DFT results

crystal & symmetry & system & theory & result \\
\hline
monoclinic AgSnF$_{5}$(10-2) & C2/c & F-terminated, with AgSnF$_{3}$ beneath & DFT (r2SCAN) & out-of-plane displacement of outer fluorine atoms (positive away from the slab centre) -0.14 Å \\
ReO2F3 & P21/c & (001) surface, ending in O over O and F & r2SCAN+rVV10 & out-of-plane displacement of outer oxygen atoms (positive away from the slab centre) 0.00 Å \\
Co2Ni7 & P-31m & (10-11) surface, ending in half a plane of Ni over CoNi2 & DFT (r2SCAN) & out-of-plane displacement of outer nickel atoms (positive away from the slab centre) -0.13 Å \\
La2NiIrO6 & P21/c & (11-3) surface, ending in O over 3 O & DFT (r2SCAN) & out-of-plane displacement of outer oxygen atoms (positive away from the slab centre) -0.17 Å \\
monoclinic LiGaCl$_{4}$(100) & P2$_{1}$/c & Cl-terminated, with Li beneath & DFT (r2SCAN) & out-of-plane displacement of outer chlorine atoms (positive away from the slab centre) 0.02 Å \\
orthorhombic LaMg$_{2}$NbN$_{4}$(110) & Pmn2$_{1}$ & La-terminated, with N beneath & DFT (r2SCAN) & out-of-plane displacement of outer lanthanum atoms (positive away from the slab centre) 0.13 Å \\
monoclinic TeO$_{2}$(010) & C2/c & Te-terminated, with 2 O beneath & r2SCAN+rVV10 & out-of-plane displacement of outer tellurium atoms (positive away from the slab centre) 0.00 Å \\
CuGeO3 & R-3 & (02-21) surface, ending in Cu over O (out of CuO2), O (out of GeO2), O (out of GeO), Ge (out of GeO), GeO (out of GeO2), O, CuO (out of CuO2), Cu, O, O and GeO & DFT (r2SCAN) & out-of-plane displacement of outer copper atoms (positive away from the slab centre) -0.39 Å \\
monoclinic In$_{2}$GeSe$_{4}$(110) & C2/m & terminated by half a layer of Ge, with Se beneath & r2SCAN+rVV10 & out-of-plane displacement of outer germanium atoms (positive away from the slab centre) -0.22 Å \\
AsPO4 & Pnma & (001) surface, ending in 2 O (out of PO2) over As, P (out of PO2) and O & r2SCAN+rVV10 & out-of-plane displacement of outer oxygen atoms (positive away from the slab centre) -0.32 Å \\
monoclinic C$_{12}$H$_{6}$Li$_{2}$O$_{4}$(001) & P2$_{1}$/c & H-terminated, with O beneath & r2SCAN+rVV10 & out-of-plane displacement of outer hydrogen atoms (positive away from the slab centre) 0.29 Å \\
Ba4O3 & R-3m & (0001) surface, ending in Ba over O & r2SCAN+rVV10 & out-of-plane displacement of outer barium atoms (positive away from the slab centre) 0.00 Å \\
DySb & Fm-3m & (100) surface, ending in DySb over DySb & r2SCAN+rVV10 & out-of-plane displacement of outer dysprosium atoms (positive away from the slab centre) -0.11 Å; out-of-plane displacement of outer antimony atoms (positive away from the slab centre) 0.11 Å \\
β-MnO2 & P42/mnm & (100) surface, ending in O over Mn & r2SCAN+U & out-of-plane displacement of outer oxygen atoms (positive away from the slab centre) 0.04 Å \\
trigonal HfMnSb$_{2}$(01-11) & P-3m1 & terminated by half a layer of Mn, with Sb beneath & DFT (r2SCAN) & out-of-plane displacement of outer manganese atoms (positive away from the slab centre) -2.39 Å \\
orthorhombic BaMn$_{3}$(PO$_{4}$)$_{3}$(011) & Imma & terminated by half a layer of MnO$_{4}$, with 2 Mn beneath & DFT (r2SCAN) & out-of-plane displacement of outer manganese atoms (positive away from the slab centre) -0.47 Å \\
Ba4BiO6 & R-3c & (11-20) surface, ending in Ba2O2 over Ba & DFT (r2SCAN) & out-of-plane displacement of outer oxygen atoms (positive away from the slab centre) -0.13 Å; out-of-plane displacement of outer barium atoms (positive away from the slab centre) -0.24 Å \\
hexagonal TaB$_{2}$(10-11) & - & B-terminated, with Ta beneath & DFT (r2SCAN) & out-of-plane displacement of outer boron atoms (positive away from the slab centre) -0.03 Å \\
tetragonal ZnGa$_{2}$SiAs$_{4}$(101) & I-42m & terminated by half a layer of Zn, with As beneath & DFT (r2SCAN) & out-of-plane displacement of outer zinc atoms (positive away from the slab centre) -0.84 Å \\
tetragonal Be(H$_{2}$PO$_{2}$)$_{2}$(104) & P4$_{1}$2$_{1}$2 & H-terminated, with H$_{4}$O beneath & r2SCAN+rVV10 & out-of-plane displacement of outer hydrogen atoms (positive away from the slab centre) -0.15 Å \\
Heusler Co$_{2}$FeGe(110) & - & Co$_{2}$FeGe-terminated, with Co$_{2}$FeGe beneath & DFT (r2SCAN) & out-of-plane displacement of outer cobalt atoms (positive away from the slab centre) -0.09 Å; out-of-plane displacement of outer iron atoms (positive away from the slab centre) -0.05 Å; out-of-plane displacement of outer germanium atoms (positive away from the slab centre) 0.11 Å \\
BaHfSi3O9 & P-6c2 & (11-20) slab, a half layer of Si2O4 termination above O & DFT (r2SCAN) & out-of-plane displacement of outer silicon atoms (positive away from the slab centre) -0.67 Å; out-of-plane displacement of outer oxygen atoms (positive away from the slab centre) -0.09 Å \\
spinel Dy$_{2}$CdS$_{4}$(111) & - & terminated by half a layer of Dy, with Cd beneath & r2SCAN+rVV10 & out-of-plane displacement of outer dysprosium atoms (positive away from the slab centre) -0.31 Å \\
orthorhombic AlSiP$_{3}$(001) & Pnma & terminated by 2 P, with P beneath & DFT (r2SCAN) & out-of-plane displacement of outer phosphorus atoms (positive away from the slab centre) 0.14 Å \\
RuNbO4 & I41md & (110) surface, ending in 2 O over RuNb & DFT (r2SCAN) & out-of-plane displacement of outer oxygen atoms (positive away from the slab centre) 0.06 Å \\
NiAs-type AlAs(10-10) & - & terminated by half a layer of Al, with As beneath & DFT (r2SCAN) & out-of-plane displacement of outer aluminum atoms (positive away from the slab centre) -0.92 Å \\
orthorhombic SrAu$_{2}$P$_{4}$(001) & Fddd & terminated by half a layer of Sr, with AuP$_{2}$ beneath & DFT (r2SCAN) & out-of-plane displacement of outer strontium atoms (positive away from the slab centre) -0.88 Å \\
double perovskite Ba$_{2}$TmNbO$_{6}$(110) & - & terminated by 2 O, with Ba$_{2}$TmNbO$_{2}$ beneath & DFT (r2SCAN) & out-of-plane displacement of outer oxygen atoms (positive away from the slab centre) -0.15 Å \\
SmBO3 & P-1 & (010) surface, ending in O over O and Sm & DFT (r2SCAN) & out-of-plane displacement of outer oxygen atoms (positive away from the slab centre) 0.04 Å \\
double perovskite Nd$_{2}$CoMnO$_{6}$(111) & - & O-terminated, with 3 O beneath & r2SCAN+U & out-of-plane displacement of outer oxygen atoms (positive away from the slab centre) -0.31 Å \\
SrMg4Ga & Cmcm & (100) surface, ending in SrMg4Ga over SrMg4Ga & DFT (r2SCAN) & out-of-plane displacement of outer strontium atoms (positive away from the slab centre) 0.10 Å; out-of-plane displacement of outer gallium atoms (positive away from the slab centre) 0.04 Å \\
orthorhombic ZrSe$_{3}$(110) & Cmcm & Se-terminated, with Zr beneath & r2SCAN+rVV10 & out-of-plane displacement of outer selenium atoms (positive away from the slab centre) 0.01 Å \\